1. adsorbate-free Ni(111) surface, ordered monolayer of C6H6O (R-OH → RO* + ½ H2, R = phenyl), 3.85 × 10¹⁴ molecules/cm², 2 per cell: optB88-vdW on rev-vdW-DF2 geometries (remark: not checked against measurements; uncertain by about 0.2 μB; a ring has leant over, and binds through its carbons) adsorbate-induced shift in the spin moment of the FM slab -0.6 μB per molecule